Task: estimate the GGA-PBEsol result for HfZrMoN3 (space group I4mm).
Answer: average volume per atom 11.1 Å³/atom

Task: estimate the PET-MAD-S 1.6 (machine-learned potential) result for trigonal PbCa2F6 (space group P-3m1, #164).
Answer: C44 38.80 GPa

Task: estimate the PBE+D3(BJ) result for hexagonal AlB3N4 (space group P-6m2, #187).
Answer: average volume per atom 10.2 Å³/atom

Q: What does PET-OMAD-S (machine-learned potential) give for trigonal Al3AsSb2 (space group P3m1, #156) (remark: without LO-TO splitting)?
A: The highest-frequency Γ mode without LO–TO splitting is 345 cm⁻¹.